{"compound": "hexagonal CaNiCuSi", "space_group": "P6₃mc", "method": "DFT-r2SCAN", "resistivity ρ at 300 K [μΩ-cm]": 8.8}
{"compound": "hexagonal La₃RhAl₃Sn₂", "space_group": "P6̄2m", "method": "DFT-PBEsol", "resistivity ρ at 300 K [μΩ-cm]": 48.7}
{"compound": "orthorhombic BaCaCdAg", "space_group": "Amm2", "method": "DFT-r2SCAN", "resistivity ρ at 300 K [μΩ-cm]": 36.1}
{"compound": "C14 ZrAl₂", "space_group": "P6₃/mmc", "method": "DFT-r2SCAN", "remark": "doubtful", "resistivity ρ at 300 K [μΩ-cm]": 33.2}
{"compound": "cubic CaAl₂La", "space_group": "Fm3̄m", "method": "DFT-PBEsol", "remark": "doubtful: two programs disagree under PBEsol", "resistivity ρ at 300 K [μΩ-cm]": 51.9}
{"compound": "cubic CuGaAl", "space_group": "F4̄3m", "method": "DFT-r2SCAN", "resistivity ρ at 300 K [μΩ-cm]": 4.7}
{"compound": "hexagonal Mg₅Si", "space_group": "P6̄2m", "method": "DFT-PBEsol", "remark": "doubtful: two programs disagree under PBEsol", "resistivity ρ at 300 K [μΩ-cm]": 15.4}
{"compound": "tetragonal LaCoBN", "space_group": "P4/nmm", "method": "DFT-r2SCAN", "resistivity ρ at 300 K [μΩ-cm]": 31.9}
{"compound": "cubic LiCu₂Si", "space_group": "Fm3̄m", "method": "DFT-r2SCAN", "resistivity ρ at 300 K [μΩ-cm]": 5.4}
{"compound": "Ca2IrPtN2", "space_group": "Pmmm", "method": "DFT-r2SCAN", "remark": "doubtful", "resistivity ρ at 300 K [μΩ-cm]": 4.6}
{"compound": "YCo2B2", "space_group": "I4/mmm", "method": "DFT-r2SCAN", "resistivity ρ at 300 K [μΩ-cm]": 12.5}
{"compound": "tetragonal ordered CuS₀.₅Te₀.₅", "space_group": "P4̄m2", "system": "+2.4% biaxial strain in the (100) plane", "method": "DFT-r2SCAN", "resistivity ρ at 300 K [μΩ-cm]": 26.2}